Calculated properties

Ir, -1.5% biaxial strain in the (110) plane by MEAM (force field) => elastic strain energy 16.07 meV per atom, ⟨σ_∥⟩ (tension positive) -12.39 GPa
MgCoIrSn [F-43m], +1.5% biaxial strain in the (110) plane by MACE-MPA-0 (machine-learned potential) => elastic strain energy 5.155 meV per atom, ⟨σ_∥⟩ (tension positive) 3.427 GPa
BaSrAl4S8 [C222], -2% biaxial strain in the (100) plane by r²SCAN => elastic strain energy 5.013 meV per atom, ⟨σ_∥⟩ (tension positive) -1.626 GPa
InN, +3% shear strain between [11-20] and [1-100] by WC => elastic strain energy 2.210 meV per atom, shear component of the stress tensor 1.487 GPa
tetragonal Sc4FeAl3 [P4/mmm], +2.4% biaxial strain in the (001) plane by OFR2 (remark: doubtful) => elastic strain energy 6.708 meV per atom
orthorhombic Co5Ni [Cmmm], +1.6% uniaxial strain along [100] by EAM (force field) => elastic strain energy 0.858 meV per atom, longitudinal stress in uniaxial tension (+) or compression (−) 1.536 GPa
trigonal BaTiAs2O8 [P-3], +4.5% biaxial strain in the (0001) plane by MACE-MPA-0 (machine-learned potential) => elastic strain energy 9.824 meV per atom, ⟨σ_∥⟩ (tension positive) 2.045 GPa
orthorhombic FeRuZn6 [Cmcm], +1.5% shear strain between [010] and [001] by SevenNet-0 (machine-learned potential) => elastic strain energy 0.265 meV per atom, shear component of the stress tensor 0.414 GPa